Hf3B2O (#156) | r2SCAN | bulk modulus B 203 GPa
Hf3V4O16 (#2), nonmagnetic calculation | r²SCAN+U | bulk modulus B 149 GPa
Mg2BeTeSe2 (#156) | r²SCAN+rVV10 | bulk modulus B 53 GPa
OsGa2 (#139) | r2SCAN | bulk modulus B 205 GPa
stolzite (PbWO4) | r2SCAN | bulk modulus B 76 GPa; vs lab value: bulk modulus = 67 GPa
D019 WIr3 (#194) | r2SCAN | bulk modulus B 382 GPa
GeMoO4 (Cmmm) | r2SCAN | bulk modulus B 258 GPa
K2CdSn (#63) | r2SCAN | bulk modulus B 15 GPa
ordered Mg0.125Zn0.875Se (#216) | r2SCAN | bulk modulus B 63 GPa
V2BrClF4 (P21/m) | r²SCAN+U+rVV10 | bulk modulus B 38 GPa
La6AgIn3Se14 (#143) | r2SCAN | bulk modulus B 45 GPa
ordered CuInTe1.5S0.5 (#5) | r²SCAN+rVV10 | bulk modulus B 57 GPa
ZnCrRhO4 (#91) | r²SCAN+U | bulk modulus B 200 GPa
Ga2SnS3 (#156) | r²SCAN+rVV10 | bulk modulus B 29 GPa
La2(SeO3)3 (#2) | r2SCAN | bulk modulus B 50 GPa
ScRu2Si2 (#139) | r2SCAN | bulk modulus B 175 GPa